r²SCAN+U+rVV10 run on monoclinic Cl2 Co1 H6 N2 (C2/m, No. 12) (remark: without LO-TO splitting) finished: highest optical phonon frequency at Γ = 3513 cm⁻¹
r²SCAN+U run on manganotantalite (MnTa2O6) (remark: without LO-TO splitting) finished: highest optical phonon frequency at Γ = 877 cm⁻¹
DFT-r2SCAN run on monoclinic F7 Ir1 La1 (P2_1/c, No. 14) (remark: without LO-TO splitting) finished: highest optical phonon frequency at Γ = 653 cm⁻¹
DFT-r2SCAN run on orthorhombic Ba1 N2 Si1 (Cmce, No. 64) (remark: without LO-TO splitting) finished: highest optical phonon frequency at Γ = 1077 cm⁻¹